Calculated properties

With sX-LDA, we obtain for a RuPSe(0 1 0) slab (P2$_{1}$/c) (11.8 Å film) (remark: doubtful: the gap is so narrow that the bands may be crossed or inverted) a calculated bandgap of 0.1 eV.

With HSE06, we obtain for FrCrSe2 (R-3m) a calculated bandgap of 1.5 eV.

Calculations on a Sc$_{4}$Te$_{4}$Se(1 1 0) slab (C2/m) (11.3 Å film) with HSE06 yield a calculated bandgap of 0.0 eV.

Calculations on VMoC (P3m1) with PBEsol yield a calculated bandgap of 0.0 eV. Experimentally, VMoC (hexagonal) has a band gap of 0 eV (a metal, no gap).

Calculations on a CaLaCo$_{4}$Ge$_{4}$(1 0 1) slab (P4/mmm) (3.7 Å film) with PBEsol yield a calculated bandgap of 0.0 eV.

With PBEsol, we obtain for the (110) surface of half-Heusler MgPdSb (F-43m) (11.1 Å film) a calculated bandgap of 0.0 eV.

With PBEsol, we obtain for Ga$_{3}$NPAs (Imm2) a calculated bandgap of 0.0 eV.

With r2SCAN, we obtain for PbFCl-type NdSeF a calculated bandgap of 0.8 eV.

With rev-vdW-DF2, we obtain for a sheet of V3S2 (I4/mmm) (3 layers) a calculated bandgap of 0.0 eV.

Calculations on a KLiS(11$\bar{2}$0) slab (P6$_{3}$/mmc) (6.2 Å film) with LDA yield a calculated bandgap of 2.0 eV.

With r2SCAN+rVV10, we obtain for a Rb$_{2}$MnI$_{6}$(1 1 1) slab (Fm$\bar{3}$m) (19.2 Å film) a calculated bandgap of 0.0 eV.

Calculations on a SrAgIn$_{2}$(11$\bar{2}$0) slab (R$\bar{3}$m) (9.3 Å film) with optPBE-vdW yield a calculated bandgap of 0.0 eV.